When the PF2O adsorbate on Mo(110) is calculated with rev-vdW-DF2, the q_Bader(ads) is -0.85 e, the adsorbate-induced work function change, one adsorbate per 1.12 nm² is 0.30 eV and the highest harmonic wavenumber of the adsorbate is 828 cm^-1.
When HNEtMe adsorbed on α-quartz SiO2(0001) with 9.7 geminal silanols per nm² (intact molecule, surface coverage 0.70 nm^-2) is calculated with r2SCAN+rVV10 (remark: at best metastable, as a reacted form is lower in r2SCAN+rVV10), the total Bader charge summed over the adsorbate atoms, net of nuclear charge is 0.13 e and the ΔE_vac on adsorption is -0.81 eV.
We ran rev-vdW-DF2 on CHC adsorbed on Ru(0001) with an O precoverage of 9.8 nm⁻² (lateral cell area: 1.02 nm²) and found that its q_Bader(ads) is -0.50 e, its work function shift upon adsorption is -0.37 eV and its highest harmonic wavenumber of the adsorbate is 3129 cm^-1.
When COS on a Si(100)-(2×1) slab whose dimer atoms each carry one Cl (intact molecule, surface coverage 0.85 nm^-2) is calculated with r2SCAN+rVV10, the total Bader charge summed over the adsorbate atoms, net of nuclear charge is 0.00 e and the ΔE_vac on adsorption is 0.03 eV.
We ran rev-vdW-DF2 on the Ir(CH2CHCH) adsorbate on Ir(211) and found that its q_Bader(ads) is -0.13 e, its adsorbate-induced work function change, one adsorbate per 1.09 nm² is -0.54 eV and its highest harmonic wavenumber of the adsorbate is 3081 cm^-1.